SG4 predicts that Li2Ag2TiS4 (space group I-42m) has an average ε∞ of 5.596 and a zero-frequency electronic refractive index (directional average) of 2.366. HSE06 hybrid DFT predicts that Y₆AlSnC₂ (space group Fm3̄m, no. 225) has a lowest ω_opt(Γ) (< 0 if imaginary) of 56.75 cm^-1. MACE-MPA-0 (machine-learned potential) predicts that Ag₄TeSe (space group P4mm, no. 99) (remark: without LO-TO splitting) has a highest optical phonon frequency at Γ of 215 cm^-1. r2SCAN meta-GGA gives Sc₃In₃Al₂N₈ (space group P2/m, no. 10) (remark: without LO-TO splitting) a highest optical phonon frequency at Γ of 676 cm^-1.